{"compound": "Li3Cu", "space_group": "Fm-3m", "method": "WC", "formation energy from the elements [eV atom⁻¹]": 0.04}